Computed values

Within HSE06 on r2SCAN geometries, an In atom (bonded to 6 O; 2.59 Å from the defect) at an O vacancy holding one H (charge +1; as H on metal; the missing O was bonded to 4 In; nearest metals In at 2.1 Å, In at 2.2 Å, In at 2.3 Å, In at 2.6 Å and In at 3.5 Å) in amorphous In-Ga-Zn-O (In:Ga:Zn = 10:1:1) (remark: such values missed their lab check, which had only other elements; a learned potential made the glass) is found to have a ¹¹⁵In nuclear quadrupole coupling constant (C_Q) of 245 MHz.

An In atom (bonded to 5 O; 2.62 Å from the defect) at interstitial H (charge -1; as H on metal; nearest metals In at 1.8 Å, Zn at 2.1 Å, In at 2.6 Å, Zn at 2.8 Å and In at 3.0 Å) in amorphous In-Ga-Zn-O (In:Ga:Zn = 4:1:1) was studied in HSE06 on r2SCAN geometries (remark: such values missed their lab check, which had only other elements; a learned potential made the glass; usually not the lowest form at this charge), where its ¹¹⁵In nuclear quadrupole coupling constant (C_Q) equals 162 MHz.

An In atom (bonded to 6 O at 2.06 to 2.33 Å) in melt-quenched amorphous InGaZnO4 (quench rate 3 K/ps) (quenched structure 4, no defects) was studied in r2SCAN with semicore states (remark: such values missed their lab check, which had only other elements; a learned potential made the glass; the sign means little, as η is near 1), where its ¹¹⁵In nuclear quadrupole coupling constant (C_Q) equals -239 MHz.

An In atom (bonded to 5 O; to 6 O without the defect; 2.56 Å from the defect) at an O vacancy holding two H (charge 0; as two H on metals; the missing O was bonded to 4 In; nearest metals In at 2.1 Å, In at 2.2 Å, In at 2.6 Å, In at 2.6 Å and In at 3.3 Å) in amorphous In-Ga-Zn-O (In:Ga:Zn = 4:2:3) was studied in HSE06 on r2SCAN geometries (remark: such values missed their lab check, which had only other elements; a learned potential made the glass; the sign means little, as η is near 1), where its ¹¹⁵In nuclear quadrupole coupling constant (C_Q) equals -300 MHz.

Within HSE06 on r2SCAN geometries, an In atom (bonded to 4 O and 1 H; to 5 O without the defect; 1.98 Å from the defect) at interstitial H (charge -1; as H on metal; nearest metals In at 1.9 Å, In at 2.0 Å, Ga at 3.2 Å, Ga at 3.3 Å and In at 3.3 Å) in amorphous In-Ga-Zn oxide (In:Ga:Zn = 2:1:1) (remark: such values missed their lab check, which had only other elements; a learned potential made the glass; usually not the lowest form at this charge; the sign means little, as η is near 1) is found to have a ¹¹⁵In nuclear quadrupole coupling constant (C_Q) of 348 MHz.

An In atom (bonded to 6 O; 3.24 Å from the defect) at an O vacancy (charge +2; the missing O was bonded to 3 In; nearest metals In at 2.0 Å, In at 2.3 Å, In at 2.7 Å, In at 3.2 Å and In at 3.3 Å) in amorphous InZnO_x (In/Zn = 5/1) was studied in HSE06 on r2SCAN geometries (remark: such values missed their lab check, which had only other elements; a learned potential made the glass), where its ¹¹⁵In nuclear quadrupole coupling constant (C_Q) equals 321 MHz.

An In atom (bonded to 5 O and 1 H; to 5 O without the defect; 1.92 Å from the defect) at interstitial H (charge -1; as H on metal; nearest metals Ga at 1.6 Å, In at 1.9 Å, Ga at 2.7 Å, In at 2.9 Å and Ga at 3.0 Å) in amorphous InGaO_x (In/Ga = 1/1) was studied in DFT-r2SCAN (remark: such values missed their lab check, which had only other elements; a learned potential made the glass; usually not the lowest form at this charge), where its ¹¹⁵In nuclear quadrupole coupling constant (C_Q) equals -272 MHz and its asymmetry parameter η of the electric field gradient tensor equals 0.86.

An In atom (bonded to 6 O; 2.47 Å from the defect) at interstitial H (charge -1; as H on metal; nearest metals Zn at 1.6 Å, In at 2.3 Å, In at 2.5 Å, Zn at 2.8 Å and In at 3.1 Å) in amorphous InZnO_x (In/Zn = 1/2) was studied in HSE06 on r2SCAN geometries (remark: such values missed their lab check, which had only other elements; a learned potential made the glass; the structure isn't a minimum in HSE06; usually not the lowest form at this charge; includes a lasting rearrangement of the glass), where its ¹¹⁵In nuclear quadrupole coupling constant (C_Q) equals 168 MHz.

Within HSE06 on r2SCAN geometries, an In atom (bonded to 5 O at 2.08 to 2.31 Å) in amorphous In-Ga-Zn-O (In:Ga:Zn = 1:1:4) (quenched structure 2, no defects) (remark: such values missed their lab check, which had only other elements; a learned potential made the glass) is found to have a ¹¹⁵In nuclear quadrupole coupling constant (C_Q) of -224 MHz.

An In atom (bonded to 6 O; 4.00 Å from the defect) at an O vacancy (charge 0; the missing O was bonded to 2 In and 2 Zn; nearest metals Zn at 1.6 Å, Zn at 1.8 Å, In at 1.9 Å, In at 2.8 Å and Zn at 2.9 Å) in amorphous InZnO_x (In/Zn = 1/3) was studied in DFT-r2SCAN (remark: such values missed their lab check, which had only other elements; a learned potential made the glass), where its ¹¹⁵In nuclear quadrupole coupling constant (C_Q) equals 244 MHz and its asymmetry parameter η of the electric field gradient tensor equals 0.50.

Within HSE06 on r2SCAN geometries, an In atom (bonded to 5 O; to 6 O without the defect; 3.72 Å from the defect) at an O vacancy (charge +2; the missing O was bonded to 4 In; nearest metals In at 2.0 Å, In at 2.2 Å, In at 2.5 Å, Ga at 3.2 Å and In at 3.5 Å) in amorphous InGaO_x (In/Ga = 1/2) (remark: such values missed their lab check, which had only other elements; a learned potential made the glass; includes a lasting rearrangement of the glass) is found to have a ¹¹⁵In nuclear quadrupole coupling constant (C_Q) of -435 MHz.

Within HSE06 on r2SCAN geometries, an In atom (with a share of the trapped electrons; neighbours O at 2.18, 2.21, 2.27, 2.29 and 2.33 Å; nearest metal In at 2.88 Å; 3.69 Å from the defect) at interstitial H (charge -1; as a hydroxyl; nearest metals Zn at 2.3 Å, Zn at 2.5 Å, In at 2.8 Å, In at 2.8 Å and Zn at 2.9 Å) in amorphous In-Ga-Zn-O (In:Ga:Zn = 3:1:2) (remark: such values missed their lab check, which had only other elements; a learned potential made the glass; it may ionize in a larger cell; metals trap two of the electrons, and in HSE06 such forms are almost never as stable as charge +1) is found to have a ¹¹⁵In nuclear quadrupole coupling constant (C_Q) of -118 MHz and an asymmetry parameter η of the electric field gradient tensor of 0.04.

Within r2SCAN with semicore states, an In atom (bonded to 5 O at 2.08 to 2.18 Å) in amorphous In2O3 (quenched structure 2, no defects) (remark: such values missed their lab check, which had only other elements; a learned potential made the glass) is found to have a ¹¹⁵In nuclear quadrupole coupling constant (C_Q) of 301 MHz.

An In atom (neighbours O at 2.02, 2.09, 2.21, 2.30, 2.32 and 2.34 Å; nearest metal Ga at 3.04 Å; 2.71 Å from the defect) at interstitial H (charge +1; as a hydroxyl; nearest metals In at 2.3 Å, In at 2.6 Å, In at 2.7 Å, In at 2.7 Å and Ga at 3.0 Å) in amorphous In-Ga-Zn-O (In:Ga:Zn = 2:2:1) was studied in DFT-r2SCAN (remark: such values missed their lab check, which had only other elements; a learned potential made the glass; includes a lasting rearrangement of the glass), where its ¹¹⁵In nuclear quadrupole coupling constant (C_Q) equals -366 MHz and its asymmetry parameter η of the electric field gradient tensor equals 0.34.

An In atom (bonded to 6 O; to 5 O without the defect; 2.95 Å from the defect) at an O vacancy (charge +2; the missing O was bonded to 3 In and 1 Zn; nearest metals In at 2.4 Å, In at 2.5 Å, Zn at 2.7 Å, In at 2.9 Å and Zn at 3.1 Å) in amorphous In-Ga-Zn-O (In:Ga:Zn = 5:1:6) was studied in LAK on r2SCAN geometries (remark: such values missed their lab check, which had only other elements; a learned potential made the glass; the sign means little, as η is near 1), where its ¹¹⁵In nuclear quadrupole coupling constant (C_Q) equals 291 MHz.

An In atom (neighbours O at 1.99, 2.02, 2.09 and 2.16 Å; nearest metal In at 3.04 Å; 2.07 Å from the defect) at an O vacancy (charge +2; the missing O was bonded to 4 In; nearest metals In at 2.1 Å, In at 2.3 Å, In at 2.3 Å, In at 2.6 Å and Zn at 3.0 Å) in amorphous InZnO_x (In/Zn = 1/1) was studied in HSE06 on r2SCAN geometries (remark: such values missed their lab check, which had only other elements; a learned potential made the glass), where its ¹¹⁵In nuclear quadrupole coupling constant (C_Q) equals -421 MHz and its asymmetry parameter η of the electric field gradient tensor equals 0.38.

Within LAK on r2SCAN geometries, an In atom (bonded to 5 O; 3.95 Å from the defect) at interstitial H (charge -1; as a hydroxyl; nearest metals In at 2.5 Å, In at 2.6 Å, In at 2.6 Å, In at 2.7 Å and Zn at 3.4 Å) in amorphous In-Ga-Zn-O (In:Ga:Zn = 5:1:3) (remark: such values missed their lab check, which had only other elements; a learned potential made the glass; it may ionize in a larger cell; metals trap two of the electrons, and in HSE06 such forms are almost never as stable as charge +1; includes a lasting rearrangement of the glass; the sign means little, as η is near 1) is found to have a ¹¹⁵In nuclear quadrupole coupling constant (C_Q) of 238 MHz.

Within DFT-r2SCAN, an In atom (bonded to 5 O; 3.63 Å from the defect) at an O vacancy holding two H (charge 0; as two H on metals; the missing O was bonded to 1 In, 2 Ga and 1 Zn; nearest metals Ga at 1.8 Å, Ga at 2.1 Å, In at 2.1 Å, Zn at 2.6 Å and Zn at 3.6 Å) in amorphous In-Ga-Zn-O (In:Ga:Zn = 1:2:1) (remark: such values missed their lab check, which had only other elements; a learned potential made the glass) is found to have a ¹¹⁵In nuclear quadrupole coupling constant (C_Q) of 245 MHz and an asymmetry parameter η of the electric field gradient tensor of 0.78.

An In atom (bonded to 5 O and 1 H; to 6 O without the defect; 1.74 Å from the defect) at interstitial H (charge -1; as H on metal; nearest metals Ga at 1.7 Å, In at 1.7 Å, Ga at 2.6 Å, In at 2.9 Å and In at 3.4 Å) in amorphous InGaO_x (In/Ga = 3/1) was studied in LAK on r2SCAN geometries (remark: such values missed their lab check, which had only other elements; a learned potential made the glass; usually not the lowest form at this charge; includes a lasting rearrangement of the glass), where its ¹¹⁵In nuclear quadrupole coupling constant (C_Q) equals -245 MHz.

An In atom (bonded to 6 O at 2.05 to 2.38 Å) in amorphous In-Ga-Zn-O (In:Ga:Zn = 2:1:3) (quenched structure 1, no defects) was studied in DFT-r2SCAN (remark: such values missed their lab check, which had only other elements; a learned potential made the glass; the sign means little, as η is near 1), where its ¹¹⁵In nuclear quadrupole coupling constant (C_Q) equals -304 MHz and its asymmetry parameter η of the electric field gradient tensor equals 0.94.

An In atom (bonded to 5 O and 1 H; to 5 O without the defect; 2.11 Å from the defect) at an O vacancy holding one H (charge -1; as H on metal; the missing O was bonded to 3 In and 1 Ga; nearest metals Ga at 1.6 Å, In at 2.2 Å, In at 2.4 Å, In at 2.5 Å and Ga at 3.4 Å) in amorphous In-Ga-Zn-O (In:Ga:Zn = 2:1:2) was studied in HSE06 on r2SCAN geometries (remark: such values missed their lab check, which had only other elements; a learned potential made the glass; it may ionize in a larger cell; metals trap two of the electrons, and in HSE06 such forms are almost never as stable as charge +1; includes a lasting rearrangement of the glass), where its ¹¹⁵In nuclear quadrupole coupling constant (C_Q) equals -247 MHz.

Within HSE06 on r2SCAN geometries, an In atom (bonded to 5 O and 1 H; to 5 O without the defect; 1.83 Å from the defect) at interstitial H (charge -1; as H on metal; nearest metals Zn at 1.8 Å, In at 1.8 Å, Ga at 2.6 Å, Zn at 2.9 Å and Zn at 3.0 Å) in amorphous In-Ga-Zn oxide (In:Ga:Zn = 1:3:2) (remark: such values missed their lab check, which had only other elements; a learned potential made the glass; usually not the lowest form at this charge) is found to have a ¹¹⁵In nuclear quadrupole coupling constant (C_Q) of 287 MHz.